First-principles data

Task: estimate the GGA-PBE result for tetragonal gadolinium oxybromide.
Answer: calculated direct band gap 3.02 eV

Task: estimate the r²SCAN result for tetragonal Be3As2 (beryllium arsenide) (No. 142).
Answer: magnetic moment per atom 0.00 Bohr magnetons per atom

Q: What does r²SCAN give for Mg2MnH7 (P42nm)?
A: The ΔEf is -0.22 eV per atom.

Q: What does r2SCAN+rVV10 give for 1T-LiTiSe2 (P-3m1)?
A: The mass density is 4.77 g/cm³, the energy above the lowest-energy combination of other phases is -18 meV/atom and the cohesive energy (E_coh) is 4.41 eV per atom.

Task: estimate the HSE result for brown phase BaNd2CuO5 (remark: 4f levels left out).
Answer: calculated E_gap 3.59 eV

As measured, CdAl2S4 (I-4) has a density of 3.06 g/cm³ (thiogallate).
Q: What does r2SCAN+rVV10 give for defect chalcopyrite CdAl2S4 (I-4)?
A: The mass density is 3.13 g/cm³, the energy above the lowest-energy combination of other phases is -29 meV/atom and the cohesive energy (E_coh) is 4.17 eV per atom.

Task: estimate the r2SCAN+rVV10 result for Tl3SbTeSe2 (P21).
Answer: magnetic moment per atom 0.00 Bohr magnetons per atom

Q: What does r2SCAN+U give for orthorhombic LaGdFe2O6 (No. 31) (remark: the magnetic order is undecided)?
A: The magnetic moment per atom is 0.00 Bohr magnetons per atom.